DFT results

compound	space group	system	method	remark	result
diamond (carbon)	-	B<sub>C</sub>–Si<sub>C</sub> complex, charge +1, atom: C with 1 B at 1.53 Å and 3 C at 1.53 to 1.61 Å, 1.5 Å from the defect	r2SCAN ΔSCF	such values missed their lab check; one k-point can split like atoms by about 0.3 eV; less sure, as charge may have moved towards the hole	C 1s BE shift vs. pristine crystal 0.40 eV; final-state relaxation contribution to the C 1s BE shift from the perfect-lattice value -0.24 eV
wurtzite gallium(III) nitride	#186	B<sub>Ga</sub>–v<sub>N</sub> complex, charge +3, Cs symmetry, local vibrational mode: the 9th highest of 9, in a phonon gap	r²SCAN	-	proportion of the vibrational mode's kinetic energy carried by an N neighbour 1.52 Å away from the B of the defect (greater share of 2 such neighbours) 0.21; KE(defect B)/KE(mode) 0.20; kinetic energy distribution (KED) fraction for the more weakly contributing of 2 N atoms located 1.52 Å from the defect B 0.19; squared amplitude of the normalised mass-weighted eigenvector on one N atom at a distance of 1.53 Å from the defect B 0.19
ferroelectric o-phase (Pca21) Hf<sub>0.5</sub>Zr<sub>0.5</sub>O<sub>2</sub> (001) layer between two grounded Ti-terminated TiN (111) contacts	-	8 cation planes thick, ordered alloy, rock-salt TiN strained to fit the film, abrupt single-domain model, polarization counted from cubic fluorite, with 1/6 O removed for each outermost cation at its top interface	TASK on r2SCAN+rVV10 geometries	not checked against measurements; a band edge is near the Fermi level in r2SCAN+rVV10, so carriers may spill into the film; electrons in the film probably pin an interface's barrier	up-minus-down polarization difference in n-type SBH, averaged over both electrodes -0.12 eV
oxygen-vacancy–nitrogen complex near the interface of an amorphous HfO<sub>2</sub> film on amorphous In<sub>2</sub>O<sub>3</sub>	-	2.4 Å deep in a-In<sub>2</sub>O<sub>3</sub>, measured from interface 1	r²SCAN	one site in one model; the glass itself may hold the carrier; includes a wider rearrangement of the stack; the same calculation in HSE06 missed its lab check	ε(+5/+4) − E<sub>VBM</sub>, a-In<sub>2</sub>O<sub>3</sub> 0.98 eV
an O vacancy in amorphous In-Y oxide (In:Y = 5:1)	-	mean over sites	HISS	a learned potential made the glass; not checked against measurements	lowest single-hop barrier, charge +2, vacancy moving 0.72 eV
Si4O5N2 on Si(001)	-	O atom (bonded to 2 Si at 1.65 to 1.67 Å with an angle of 143°; 2.4 Å from the defect's centre; 0.4 Å into the Si from the interface) at interstitial H (charge 0; spin moment 1 μB; at the interface) in a stack	HSE06 ΔSCF	atoms' shifts narrowly missed their lab check; one small model of the interface; the mean of any spin-split line; atoms move off their sites	O 1s binding energy shift with respect to the same atom without the defect 0.34 eV
MgZnO<sub>2</sub> (Pmc2₁) containing 6.6×10²⁰ cm⁻³ Hf dopants on Zn sites (Hf occupancy of 3.12% of the Zn sites)	-	ordered alloy, periodic dopants in charge state q = 0, undoped lattice parameters from r2SCAN, w/o SOC	LAK on r2SCAN geometries	not checked against measurements	change in VBM energy due to doping, with the host atom cores as reference -0.016 eV; Bloch character retained by the valence band edge 89 %; Hf character of the VBM 0.0 %
In at the coincidence interface of Rh(111) with β-Si3N4(0001)	-	substituting for Rh 1.1 Å from the interface plane, one solute atom per 1.56 nm², matched at 25:3 surface cells, rotated by 30°, Si3N4 strained by 2% and 2%	r²SCAN	not checked against measurements; an idealized interface, with no sites tried inside the Si3N4	segregation energy relative to a substitutional site in bulk Rh (negative = favorable segregation) -0.65 eV